Formula, System, Method, Remark, Result
chlorine-terminated Si(111) surface, "reaction GeCl2(g) + Cl* → GeCl3* (insertion in a surface bond) at a surface Si atom, 1.15 nm² supercell", transition-state theory on HSE06-D3(BJ)//r2SCAN+rVV10, not checked against measurements, "log10 of the rate of crossing the barrier in s⁻¹ (from the gas at 1 Torr, per free site, 400 °C) -8.3; log10 of the rate of crossing the barrier in s⁻¹ (from the gas at 1 Torr, per free site, 600 °C) -6.2; log10 of the rate of crossing the barrier in s⁻¹ (from the gas at 1 Torr, per free site, 800 °C) -4.8; log10 of the rate of crossing the barrier in s⁻¹ (from the gas at 1 Torr, per free site, 1000 °C) -3.9; log10 of the rate constant of crossing the barrier in s⁻¹ (from the adsorbed state, 400 °C) -0.1; log10 of the rate constant of crossing the barrier in s⁻¹ (from the adsorbed state, 600 °C) 2.5"
amorphous SiO₂ with 4.1 F/nm², "ligand transfer F* + SiCl2(CH3)2 → Cl* + SiFCl(CH3)2, which hands Cl to a top Si atom (originally bonded to 3 O and 1 F), 1.45 nm² surface cell", transition-state theory on RPBE//r2SCAN+rVV10, r2SCAN+rVV10 missed its lab check on barriers; one patch of a glass that a learned potential made, "log10 of the rate of crossing the barrier in s⁻¹ (from the gas at 1 Torr, per free site, 150 °C) -27.7; log10 of the rate of crossing the barrier in s⁻¹ (from the gas at 1 Torr, per free site, 250 °C) -22.4; log10 of the rate of crossing the barrier in s⁻¹ (from the gas at 1 Torr, per free site, 350 °C) -18.7"